Calculated properties

compound  symmetry  functional  remark  top zone-centre optical mode [cm⁻¹]
PdNiSi2  P2_1  MACE-MPA-0 (machine-learned potential)  without LO-TO splitting  323
Co2Cu  C2/m  MACE-MPA-0 (machine-learned potential)  without LO-TO splitting  251
CrPtTe4  P-3m1  DFT (PBEsol)  without LO-TO splitting  224
AgCuAl2  Imm2  DFT (PBE)  without LO-TO splitting  313